DFT results

r²SCAN predicts that rhombohedral intermetallic BaCa2Al9 [R-3m] has a bulk elastic modulus of 60 GPa.
r²SCAN predicts that KGdP4O12 [C2/c] has a bulk elastic modulus of 36 GPa.
r²SCAN gives hexagonal LiCo6P4 (lithium cobalt phosphide) [P-6m2] a bulk elastic modulus of 210 GPa.
r²SCAN gives CaTi4Ir5 [P4/mmm] a bulk elastic modulus of 187 GPa.
r²SCAN predicts that hexagonal intermetallic TiZn3 [P6_3/mmc] has a bulk elastic modulus of 115 GPa.
r²SCAN gives TaMnCo4 [F-43m] a bulk elastic modulus of 199 GPa.
r²SCAN gives tetragonal Y2CuO4 (yttrium copper oxide) [I4/mmm] a bulk elastic modulus of 161 GPa.
r²SCAN gives monoclinic La3Zn2Si4 (lanthanum zinc silicide) [C2/m] a bulk elastic modulus of 86 GPa.
r²SCAN gives monoclinic La3Zn2Ge4 (lanthanum zinc germanide) [C2/m] a bulk elastic modulus of 72 GPa.
r²SCAN predicts that monoclinic K2Cd2TeO6 [C2/m] has a bulk elastic modulus of 72 GPa.
r²SCAN gives tetragonal intermetallic Sc2MgPd4In [P4/mmm] a bulk elastic modulus of 122 GPa.
r²SCAN gives rhombohedral intermetallic Sc2AuAl3 [R-3m] a bulk elastic modulus of 108 GPa.
r²SCAN predicts that tetragonal YCoIrSi2 (yttrium cobalt iridium silicide) [I-4m2] has a bulk elastic modulus of 171 GPa.
r²SCAN gives monoclinic intermetallic Ti2Mo6Al [C2/m] a bulk elastic modulus of 210 GPa.
r2SCAN+rVV10 gives Cs4Th2(P2S6)3 [P-1] a bulk elastic modulus of 20 GPa.
r²SCAN gives monoclinic La2CuGe (lanthanum copper germanide) [P2_1/m] a bulk elastic modulus of 54 GPa.
r²SCAN gives hexagonal intermetallic LaYGa6 [P-6m2] a bulk elastic modulus of 73 GPa.
r²SCAN predicts that Ti2Pd2InAl [P-6m2] has a bulk elastic modulus of 136 GPa.
r²SCAN predicts that Sc2ZrSnB [P4/mmm] has a bulk elastic modulus of 100 GPa.
r²SCAN gives orthorhombic CaP3O9 [C222_1] a bulk elastic modulus of 52 GPa.
r²SCAN gives tetragonal intermetallic CaTiIr2Ga [I-4m2] a bulk elastic modulus of 136 GPa.
r²SCAN gives orthorhombic intermetallic Mn5Ir [Cmmm] a bulk elastic modulus of 108 GPa.
r²SCAN gives tetragonal ordered Ta0.5Nb0.5C [P4/mmm] a bulk elastic modulus of 326 GPa.
r2SCAN+U gives CrP2O7 [P21] a bulk elastic modulus of 70 GPa.